DFT results

crystal; symmetry; functional; enthalpy of formation [eV atom⁻¹]
WMo2; P-1; MACE-MPA-0 (machine-learned potential); 0.00